[TM] orthorhombic cadmium mercury sulfide (Cd2HgS3) (Cmc21), (010) facet, 10.8 Å film: ionization energy = 5.80 eV
[WC] ordered WS1.5Te0.5, Se substitutional on S (site 2 of 3) in a sheet, 16.7% Se (remark: doubtful): ionization energy = 5.89 eV
[AM05] scheelite-type calcium molybdate (101), 4.7 Å film: ionization energy = 6.83 eV
[GGA-PBEsol] Bi4SeTe5 (C2/m), (010) surface, 4.3 Å film: ionization energy = 4.93 eV
[DFT-LDA] tetragonal rubidium gold carbide (RbAuC2) (P4/mmm), (110) facet, 12.6 Å film: ionization energy = 4.93 eV
[optB86b-vdW] monoclinic Al2GaP2Sb (010) (Cm), 4.0 Å film: ionization energy = 5.68 eV
[GGA-PBEsol] orthorhombic Ba4OP2 (110) (Cmce), 13.0 Å film: ionization energy = 2.44 eV
[HSE] tetragonal ordered AgCl0.5Br0.5 (110) (I-42d), 10.6 Å film: ionization energy = 7.24 eV
[HSEsol] rutile tin dioxide (101), 13.3 Å film: ionization energy = 8.35 eV [measured: SnO2 (P42/mnm): ionisation energy 7.9 eV (valence band maximum relative to vacuum)]
[r²SCAN] magnesium aluminum selenide (MgAl2Se4), 2D sheet: ionization energy = 5.20 eV
[r2SCAN+SOC] monoclinic yttrium tungsten nitride (YWN3) (C2/m), (010) facet, 7.1 Å film: ionization energy = 4.82 eV
[SCAN] rhombohedral gold aluminum sulfide (AuAlS2) (R-3m), (11-20) facet, 12.3 Å film: ionization energy = 6.20 eV
[DFT-LDA] YS2 (P21/c), (001) surface, 11.6 Å film: ionization energy = 5.58 eV
[DFT-LDA] tetragonal potassium cadmium tin sulfide (K2CdSnS4) (I-42m), (100) facet, 15.4 Å film: ionization energy = 6.25 eV
[GGA-PBEsol] rhombohedral ordered Sn0.25Ge0.75 (11-20) (R3m), 6.3 Å film, hydrogen-capped: ionization energy = 4.60 eV
[GGA-PBEsol] rhombohedral zirconium mercury sulfide (ZrHgS2) (R-3m), (11-20) facet, 5.4 Å film: ionization energy = 4.78 eV